DFT results

crystal; space group; system; functional; volume [Å³ per atom]
PbFeZr2O6; P4/mmm; -; PBEsol; 13.8
InGa3Se3S; P3m1; +1.2% biaxial strain in the (0001) plane; SevenNet-l3i5+D3(BJ) (machine-learned potential); 25.4
Zn2InGaO5; P63/mmc; (0001) plane strained biaxially by +3%; SevenNet-l3i5 (machine-learned potential); 12.6
NaCl-type HfC; -; +1% uniaxial strain parallel to [001]; PET-MAD-S 1.6 (machine-learned potential); 12.6